First-principles data

[PBEsol on HSE06 geometries] model 3 of the SiO2/Si(001) interface, Si dangling bond (backed by three O) with added F (charge 0; 3.9 Å into the amorphous SiO2 from the interface; nearest its centre are Si at 0.8 Å, F at 0.8 Å and O at 2.0 Å) in a stack (remark: atoms' shifts narrowly missed their lab check; one small model of the interface): average initial-state O 1s BE shift due to the defect for 3 atoms 3.9 Å from its center = 0.00 eV, defect-induced initial-state O 1s binding-energy shift for one atom 4.0 Å from the defect center (lower-valued of 2 site types at that distance) = -0.04 eV, defect-induced initial-state O 1s binding-energy shift for one atom 4.0 Å from the defect center (higher-valued of 2 site types at that distance) = 0.02 eV, initial-state contribution to the defect-induced O 1s binding-energy shift of an atom 4.2 Å from the defect's center = 0.03 eV, initial-state contribution to the defect-induced Si 2p binding-energy shift of an atom 4.5 Å from the defect's center = -0.03 eV, initial-state contribution to the defect-induced O 1s binding-energy shift of an atom 4.5 Å from the defect's center = 0.03 eV
[PBEsol on HSE06 geometries] m-HfO2(001) on a-SiO2, O vacancy (charge +2; 0.2 Å into the monoclinic HfO2 from the interface; nearest its centre are O at 1.3 Å, Si at 1.5 Å and O at 1.7 Å) in a stack (remark: atoms' shifts narrowly missed their lab check; one small model of the interface; includes a wider rearrangement of the stack; atoms move off their sites; the defect has rebonded away from its first site; not converged with the cell's size): initial-state contribution to the defect-induced O 1s binding-energy shift of an atom 2.8 Å from the defect's center = 0.81 eV, initial-state contribution to the defect-induced O 1s binding-energy shift of an atom 2.9 Å from the defect's center = 0.69 eV, initial-state contribution to the defect-induced O 1s binding-energy shift of an atom 3.0 Å from the defect's center = 0.71 eV, defect-induced initial-state O 1s binding-energy shift for one atom 3.1 Å from the defect center (lower-valued of 2 site types at that distance) = 0.38 eV, defect-induced initial-state O 1s binding-energy shift for one atom 3.1 Å from the defect center (higher-valued of 2 site types at that distance) = 0.60 eV, initial-state contribution to the defect-induced O 1s binding-energy shift of an atom 3.2 Å from the defect's center = 0.27 eV
[PBEsol on HSE06 geometries] SiO2 on the polar faces of GaN, interstitial H (charge +1; 3.6 Å into the amorphous SiO2 from the interface at the N face (000-1) of GaN; nearest its centre are H at 0.0 Å, O at 1.0 Å and O at 1.8 Å) in a stack (remark: atoms' shifts narrowly missed their lab check; one small model of the interface): initial-state contribution to the defect-induced O 1s binding-energy shift of an atom 1.0 Å from the defect's center = 2.86 eV, initial-state contribution to the defect-induced O 1s binding-energy shift of an atom 1.8 Å from the defect's center = 1.31 eV, initial-state contribution to the defect-induced Si 2p binding-energy shift of an atom 2.4 Å from the defect's center = 1.49 eV, initial-state contribution to the defect-induced Ga 2p binding-energy shift of an atom 2.5 Å from the defect's center = 1.23 eV, initial-state contribution to the defect-induced Si 2p binding-energy shift of an atom 2.6 Å from the defect's center = 0.77 eV, initial-state contribution to the defect-induced Si 2p binding-energy shift of an atom 2.7 Å from the defect's center = 0.82 eV
[PBEsol on HSE06 geometries] 4H-SiC/SiO2 heterostructure formed on the polar faces, interstitial C (charge +2; 1.9 Å into the amorphous SiO2 from the interface at the C face (000-1) of 4H-SiC; nearest its centre are C at 0.0 Å, O at 1.3 Å and O at 1.3 Å) in a stack (remark: atoms' shifts narrowly missed their lab check; one small model of the interface): defect-induced initial-state O 1s binding-energy shift for one atom 3.5 Å from the defect center (higher-valued of 2 site types at that distance) = 1.37 eV, initial-state contribution to the defect-induced Si 2p binding-energy shift of an atom 3.7 Å from the defect's center = 1.34 eV, initial-state contribution to the defect-induced Si 2p binding-energy shift of an atom 3.8 Å from the defect's center = 0.83 eV
[PBEsol on HSE06 geometries] amorphous InGaZnO4 capped with amorphous Al2O3, Cu on Ga's site with added H (charge 0; spin moment 1 μB; 1.6 Å into the amorphous InGaZnO4 from the interface; nearest its centre are O at 1.0 Å, H at 1.3 Å and Cu at 1.3 Å) in a stack (remark: atoms' shifts narrowly missed their lab check; one small model of the interface): initial-state contribution to the defect-induced O 1s binding-energy shift of an atom 3.2 Å from the defect's center = 0.21 eV, initial-state contribution to the defect-induced O 1s binding-energy shift of an atom 3.3 Å from the defect's center = 0.09 eV, initial-state contribution to the defect-induced Al 2p binding-energy shift of an atom 3.5 Å from the defect's center = 0.22 eV, initial-state contribution to the defect-induced O 1s binding-energy shift of an atom 3.5 Å from the defect's center = 0.09 eV, initial-state contribution to the defect-induced Zn 2p binding-energy shift of an atom 3.7 Å from the defect's center = -0.14 eV
[PBEsol on HSE06 geometries] SiO2/strained-Si0.75Ge0.25(110) (in-plane lattice constant of Si), Si dangling bond (backed by two O and one Si) (charge 0; spin moment 1 μB; 1.4 Å into the amorphous SiO2 from the interface; nearest its centre are Si at 0.0 Å, O at 1.6 Å and O at 1.6 Å) in a stack (remark: atoms' shifts narrowly missed their lab check; one small model of the interface): initial-state contribution to the defect-induced O 1s binding-energy shift of an atom 3.7 Å from the defect's center = 0.00 eV, average initial-state O 1s BE shift due to the defect for 3 atoms 3.8 Å from its center = 0.03 eV, average initial-state O 1s BE shift due to the defect for 2 atoms 4.2 Å from its center = 0.04 eV
[PBEsol on HSE06 geometries] amorphous InGaZnO4 capped with amorphous SiO2, O vacancy with added N (charge +4; spin moment 1 μB; 0.4 Å into the amorphous SiO2 from the interface; nearest its centre are N at 0.0 Å, O at 1.1 Å and In at 2.7 Å) in a stack (remark: atoms' shifts narrowly missed their lab check; one small model of the interface; includes a wider rearrangement of the stack; atoms move off their sites; the passivant doesn't stay bonded at the defect): defect-induced initial-state O 1s binding-energy shift for one atom 3.1 Å from the defect center (higher-valued of 2 site types at that distance) = 2.06 eV, defect-induced initial-state O 1s binding-energy shift for one atom 3.2 Å from the defect center (lower-valued of 2 site types at that distance) = 0.88 eV, defect-induced initial-state O 1s binding-energy shift for one atom 3.2 Å from the defect center (higher-valued of 2 site types at that distance) = 1.25 eV, initial-state contribution to the defect-induced O 1s binding-energy shift of an atom 3.3 Å from the defect's center = 1.19 eV, initial-state contribution to the defect-induced Si 2p binding-energy shift of an atom 3.5 Å from the defect's center = 1.37 eV, initial-state contribution to the defect-induced O 1s binding-energy shift of an atom 3.6 Å from the defect's center = 0.82 eV
[PBEsol on HSE06 geometries] amorphous HfO2 on amorphous In2O3, O vacancy with added 2 F (charge 0; 0.8 Å into the amorphous In2O3 from the interface; nearest its centre are F at 1.1 Å, F at 1.4 Å and In at 1.8 Å) in a stack (remark: atoms' shifts narrowly missed their lab check; one small model of the interface): defect-induced O 1s BE shift without final-state effects (one atom 2.8 Å from the defect center, maximum signed value of the 3 site types there) = 0.23 eV, initial-state contribution to the defect-induced O 1s binding-energy shift of an atom 2.9 Å from the defect's center = 0.12 eV, initial-state contribution to the defect-induced O 1s binding-energy shift of an atom 3.1 Å from the defect's center = -0.10 eV, initial-state contribution to the defect-induced O 1s binding-energy shift of an atom 3.5 Å from the defect's center = -0.22 eV, initial-state contribution to the defect-induced O 1s binding-energy shift of an atom 3.6 Å from the defect's center = -0.01 eV, initial-state contribution to the defect-induced O 1s binding-energy shift of an atom 3.7 Å from the defect's center = -0.06 eV
[PBEsol on HSE06 geometries] GeO2 on Ge(001) (model 2), Ge dangling bond (backed by two O and one Ge) (charge -1; 1.5 Å into the amorphous GeO2 from the interface; nearest its centre are Ge at 0.0 Å, O at 1.8 Å and O at 1.8 Å) in a stack (remark: atoms' shifts narrowly missed their lab check; one small model of the interface): defect-induced initial-state O 1s binding-energy shift for one atom 3.8 Å from the defect center (higher-valued of 2 site types at that distance) = -0.20 eV, defect-induced initial-state Ge 2p binding-energy shift for one atom 3.8 Å from the defect center (lower-valued of 2 site types at that distance) = -0.27 eV, defect-induced initial-state Ge 2p binding-energy shift for one atom 3.8 Å from the defect center (higher-valued of 2 site types at that distance) = -0.18 eV, initial-state contribution to the defect-induced O 1s binding-energy shift of an atom 3.9 Å from the defect's center = -0.21 eV
[PBEsol on HSE06 geometries] HfO2/SiO2 on Si(001), interstitial H (charge -1; 2.2 Å into the amorphous SiO2 from the Si/SiO2 interface at the channel's upper face; nearest its centre are H at 0.0 Å, Si at 1.5 Å and O at 2.5 Å) in a stack (remark: atoms' shifts narrowly missed their lab check; one small model of the interface; includes a wider rearrangement of the stack): initial-state contribution to the defect-induced O 1s binding-energy shift of an atom 4.0 Å from the defect's center = -0.10 eV
[PBEsol on r²SCAN geometries] stack of ZrO2 (monoclinic, (010) orientation) between TiN(001) electrodes with its oxygen content raised by 5.5 atoms/nm², O vacancy (2.0 Å into the monoclinic ZrO2(010) from the electrode's outer plane; nearest its centre are O at 0.9 Å, Zr at 2.1 Å and Ti at 2.2 Å) in a stack (remark: atoms' shifts narrowly missed their lab check; one small model of the interface; includes a wider rearrangement of the stack; atoms move off their sites; the defect has rebonded away from its first site): initial-state contribution to the defect-induced O 1s binding-energy shift of an atom 0.9 Å from the defect's center = 0.21 eV, initial-state contribution to the defect-induced Zr 3d binding-energy shift of an atom 2.1 Å from the defect's center = 0.17 eV, initial-state contribution to the defect-induced Ti 2p binding-energy shift of an atom 2.2 Å from the defect's center = -0.45 eV, initial-state contribution to the defect-induced O 1s binding-energy shift of an atom 2.4 Å from the defect's center = -0.33 eV, initial-state contribution to the defect-induced O 1s binding-energy shift of an atom 2.5 Å from the defect's center = -0.07 eV, initial-state contribution to the defect-induced N 1s binding-energy shift of an atom 2.6 Å from the defect's center = 0.06 eV
[PBEsol on r²SCAN geometries] stack of HfO2 (monoclinic, (010) orientation) between TiN(001) electrodes with its oxygen content raised by 7.5 atoms/nm², Si on Hf's site (3.4 Å into the monoclinic HfO2(010) from the electrode's outer plane; nearest its centre are Si at 0.0 Å, O at 1.7 Å and O at 1.7 Å) in a stack (remark: atoms' shifts narrowly missed their lab check; one small model of the interface): initial-state contribution to the defect-induced O 1s binding-energy shift of an atom 3.1 Å from the defect's center = 0.25 eV, defect-induced initial-state Hf 4f binding-energy shift for one atom 3.1 Å from the defect center (lower-valued of 2 site types at that distance) = 0.08 eV, defect-induced initial-state Hf 4f binding-energy shift for one atom 3.1 Å from the defect center (higher-valued of 2 site types at that distance) = 0.26 eV, initial-state contribution to the defect-induced O 1s binding-energy shift of an atom 3.2 Å from the defect's center = -0.29 eV, defect-induced initial-state O 1s binding-energy shift for one atom 3.4 Å from the defect center (lower-valued of 2 site types at that distance) = -0.36 eV, defect-induced initial-state O 1s binding-energy shift for one atom 3.4 Å from the defect center (higher-valued of 2 site types at that distance) = 0.09 eV
[PBEsol on HSE06 geometries] amorphous Al2O3 capped with amorphous HfO2, interstitial H (charge -1; 4.2 Å into the amorphous HfO2 from the interface; nearest its centre are H at 0.0 Å, Hf at 2.0 Å and Hf at 2.0 Å) in a stack (remark: atoms' shifts narrowly missed their lab check; one small model of the interface; includes a wider rearrangement of the stack): initial-state contribution to the defect-induced O 1s binding-energy shift of an atom 2.8 Å from the defect's center = -0.07 eV, defect-induced initial-state O 1s binding-energy shift for one atom 3.1 Å from the defect center (lower-valued of 2 site types at that distance) = 0.02 eV, defect-induced initial-state O 1s binding-energy shift for one atom 3.1 Å from the defect center (higher-valued of 2 site types at that distance) = 0.15 eV, defect-induced initial-state Hf 4f binding-energy shift for one atom 3.1 Å from the defect center (lower-valued of 2 site types at that distance) = -0.16 eV, defect-induced initial-state Hf 4f binding-energy shift for one atom 3.1 Å from the defect center (higher-valued of 2 site types at that distance) = 0.13 eV, initial-state contribution to the defect-induced Hf 4f binding-energy shift of an atom 3.3 Å from the defect's center = 0.00 eV
[PBEsol on HSE06 geometries] orthorhombic Hf0.5Zr0.5O2(100) film on an amorphous SiO2 substrate, interstitial H (charge +1; 4.0 Å into the orthorhombic Hf0.5Zr0.5O2 from the interface; nearest its centre are H at 0.0 Å, O at 1.0 Å and O at 2.0 Å) in a stack (remark: atoms' shifts narrowly missed their lab check; one small model of the interface; the alloy is an ordered stand-in): initial-state contribution to the defect-induced O 1s binding-energy shift of an atom 1.0 Å from the defect's center = 1.28 eV, initial-state contribution to the defect-induced O 1s binding-energy shift of an atom 2.0 Å from the defect's center = 0.27 eV, initial-state contribution to the defect-induced O 1s binding-energy shift of an atom 2.2 Å from the defect's center = 0.17 eV, initial-state contribution to the defect-induced O 1s binding-energy shift of an atom 2.4 Å from the defect's center = 0.17 eV, initial-state contribution to the defect-induced Zr 3d binding-energy shift of an atom 2.5 Å from the defect's center = 0.21 eV, initial-state contribution to the defect-induced Hf 4f binding-energy shift of an atom 2.5 Å from the defect's center = 0.05 eV
[PBEsol on HSE06 geometries] amorphous InGaZn4O7 capped with amorphous Al2O3, O vacancy with added NH (charge 0; at the interface; nearest its centre are H at 0.5 Å, N at 0.5 Å and Ga at 2.1 Å) in a stack (remark: atoms' shifts narrowly missed their lab check; one small model of the interface; includes a wider rearrangement of the stack; atoms move off their sites): defect-induced initial-state O 1s binding-energy shift for one atom 3.0 Å from the defect center (lower-valued of 2 site types at that distance) = -0.14 eV, defect-induced initial-state O 1s binding-energy shift for one atom 3.0 Å from the defect center (higher-valued of 2 site types at that distance) = 0.06 eV, defect-induced initial-state O 1s binding-energy shift for one atom 3.1 Å from the defect center (lower-valued of 2 site types at that distance) = -0.10 eV, defect-induced O 1s core-level binding energy shift (initial-state approximation, mean of 2 atoms at 3.1 Å from the defect centre, higher-valued of 2 groups there) = 0.00 eV, initial-state contribution to the defect-induced Al 2p binding-energy shift of an atom 3.2 Å from the defect's center = -0.08 eV, initial-state contribution to the defect-induced O 1s binding-energy shift of an atom 3.3 Å from the defect's center = 0.06 eV
[PBEsol on r²SCAN geometries] orthorhombic-phase Hf0.5Zr0.5O2 with TiN(111) top and bottom electrodes and 5.6 O atoms added per nm², F on O's site (2.0 Å into the orthorhombic Hf0.5Zr0.5O2 from the electrode's outer plane that the polarization points towards; nearest its centre are F at 0.0 Å, Hf at 2.1 Å and Hf at 2.2 Å) in a stack (remark: atoms' shifts narrowly missed their lab check; one small model of the interface; the oxide has a head-to-head domain wall): defect-induced initial-state O 1s binding-energy shift for one atom 2.6 Å from the defect center (higher-valued of 2 site types at that distance) = -0.06 eV, initial-state contribution to the defect-induced O 1s binding-energy shift of an atom 2.7 Å from the defect's center = -0.07 eV, initial-state contribution to the defect-induced Ti 2p binding-energy shift of an atom 2.9 Å from the defect's center = -0.22 eV, initial-state contribution to the defect-induced Hf 4f binding-energy shift of an atom 3.0 Å from the defect's center = -0.02 eV, initial-state contribution to the defect-induced N 1s binding-energy shift of an atom 3.1 Å from the defect's center = -0.04 eV, initial-state contribution to the defect-induced Ti 2p binding-energy shift of an atom 3.1 Å from the defect's center = 0.06 eV
[PBEsol on HSE06 geometries] amorphous Al2O3 capped with amorphous ZrO2, interstitial H (charge -1; 0.1 Å into the amorphous Al2O3 from the interface; nearest its centre are H at 0.0 Å, Zr at 2.0 Å and Zr at 2.0 Å) in a stack (remark: atoms' shifts narrowly missed their lab check; one small model of the interface): initial-state contribution to the defect-induced O 1s binding-energy shift of an atom 2.6 Å from the defect's center = -0.14 eV, initial-state contribution to the defect-induced Al 2p binding-energy shift of an atom 2.7 Å from the defect's center = -0.36 eV, initial-state contribution to the defect-induced O 1s binding-energy shift of an atom 2.9 Å from the defect's center = -0.09 eV, initial-state contribution to the defect-induced O 1s binding-energy shift of an atom 3.0 Å from the defect's center = -0.25 eV, initial-state contribution to the defect-induced Al 2p binding-energy shift of an atom 3.1 Å from the defect's center = -0.32 eV, initial-state contribution to the defect-induced O 1s binding-energy shift of an atom 3.2 Å from the defect's center = -0.19 eV
[PBEsol on HSE06 geometries] Al2O3/Al0.25Ga0.75N(0001) stack, O vacancy (charge 0; 4.8 Å into the amorphous Al2O3 from the interface at the Ga face (0001) of Al0.25Ga0.75N; nearest its centre are Al at 1.5 Å, Al at 1.7 Å and Al at 1.9 Å) in a stack (remark: atoms' shifts narrowly missed their lab check; one small model of the interface; the glass has partly ordered; atoms move off their sites): defect-induced initial-state O 1s binding-energy shift for one atom 2.8 Å from the defect center (lower-valued of 2 site types at that distance) = -0.10 eV, defect-induced initial-state O 1s binding-energy shift for one atom 2.8 Å from the defect center (higher-valued of 2 site types at that distance) = 0.04 eV, defect-induced initial-state O 1s binding-energy shift for one atom 2.9 Å from the defect center (lower-valued of 2 site types at that distance) = -0.57 eV, defect-induced O 1s core-level binding energy shift (initial-state approximation, mean of 2 atoms at 2.9 Å from the defect centre, higher-valued of 2 groups there) = -0.30 eV, defect-induced initial-state O 1s binding-energy shift for one atom 3.0 Å from the defect center (lower-valued of 2 site types at that distance) = -0.17 eV, defect-induced initial-state O 1s binding-energy shift for one atom 3.0 Å from the defect center (higher-valued of 2 site types at that distance) = 0.11 eV
[PBEsol on HSE06 geometries] amorphous Al2O3 on bixbyite In2O3(001), interstitial H (charge +1; 4.2 Å into the amorphous Al2O3 from the interface; nearest its centre are H at 0.0 Å, O at 1.0 Å and O at 2.2 Å) in a stack (remark: atoms' shifts narrowly missed their lab check; one small model of the interface; includes a wider rearrangement of the stack): defect-induced initial-state O 1s binding-energy shift for one atom 2.4 Å from the defect center (higher-valued of 2 site types at that distance) = 0.53 eV, average initial-state O 1s BE shift due to the defect for 2 atoms 2.8 Å from its center = 0.27 eV, initial-state contribution to the defect-induced Al 2p binding-energy shift of an atom 2.9 Å from the defect's center = 0.36 eV, initial-state contribution to the defect-induced O 1s binding-energy shift of an atom 3.0 Å from the defect's center = 0.58 eV, initial-state contribution to the defect-induced O 1s binding-energy shift of an atom 3.1 Å from the defect's center = 0.11 eV, initial-state contribution to the defect-induced Al 2p binding-energy shift of an atom 3.2 Å from the defect's center = 0.41 eV
[PBEsol on HSE06 geometries] amorphous InGa3Zn2O8 capped with amorphous HfO2, O vacancy (charge 0; 4.1 Å into the amorphous InGa3Zn2O8 from the interface; nearest its centre are In at 1.8 Å, In at 1.9 Å and O at 2.4 Å) in a stack (remark: atoms' shifts narrowly missed their lab check; one small model of the interface; includes a wider rearrangement of the stack): initial-state contribution to the defect-induced O 1s binding-energy shift of an atom 3.3 Å from the defect's center = 0.06 eV, initial-state contribution to the defect-induced Zn 2p binding-energy shift of an atom 3.3 Å from the defect's center = 0.08 eV, initial-state contribution to the defect-induced Zn 2p binding-energy shift of an atom 3.5 Å from the defect's center = 0.17 eV, initial-state contribution to the defect-induced O 1s binding-energy shift of an atom 3.5 Å from the defect's center = 0.14 eV, initial-state contribution to the defect-induced O 1s binding-energy shift of an atom 3.6 Å from the defect's center = -0.12 eV